PET-OMat-S (machine-learned potential) gives InAl5B2N8 [P3m1] an elastic modulus C11 of 228.6 GPa, an elastic modulus C12 of 229.8 GPa, an elastic modulus C13 of 98.44 GPa, an elastic modulus C33 of 459.9 GPa and an elastic modulus C44 of 86.02 GPa. G0W0+BSE gives Ga2BN3 [Imm2, #44] a n at 589 nm including e–h interaction of 2.386. r2SCAN+D3(BJ) gives Ge3Cl8 [F-43c, #219] (P = 2 GPa) a mean atomic volume of 26 Å3/atom. r²SCAN gives Ca2AsI [P3m1, #156] (strained +3.38% in shear between [0001] and [1-100]) (remark: doubtful) a harmonic average of the effective mass of holes over crystal directions of 1.086 m0. rSCAN gives K3Au2Br5 [I4/mmm] a harmonic average of the effective mass of holes over crystal directions of 1.787 m0. SevenNet-l3i5 (machine-learned potential) predicts that Cd3STe2 [Imm2, #44] (biaxially strained by -2% in the (001) plane) has a strain energy of 3.000 meV/atom and a mean biaxial stress (tension positive) of -0.742 GPa. HSE06 gives Li2HPS4 [P1, #1] an a of 5.385 angstrom, a lattice parameter b of 5.493 angstrom, a unit-cell edge length c of 6.355 angstrom, a volumetric mass density of 1.891 g/cm^3 and an avg. NN distance rNN of 1.947 angstrom. MN15 gives C6H12N2O4 [P-1] a photon energy at which the absorption coefficient reaches 10 μm⁻¹ of 7.102 eV, a reflectance at 589 nm of 4.816 %, a real refractive index (589 nm) of 1.562, an extinction coefficient κ (λ = 589 nm) of 0.000, a real refractive index (193 nm) of 1.770 and an extinction coefficient κ (λ = 193 nm) of 0.000. PBEsol predicts that ZrRuSi [Pnma, #62] has a formation energy from the elements of -1.0 eV atom⁻¹. PBEsol gives La2Ni3ZnSb4 [P-4m2, #115] (-0.5% strain applied along the [110] axis) a mean atomic volume of 20 Å3/atom. HSE06 gives Ti2NbCu6Al3 [P4/mmm, #123] (biaxially strained by -1.5% in the (001) plane) a mean atomic volume of 14 Å3/atom. HSE06 gives ordered Hg0.4Cd0.6Se0.8Te0.2 [Imm2, #44] a theoretical lowest direct bandgap of 0.555 eV.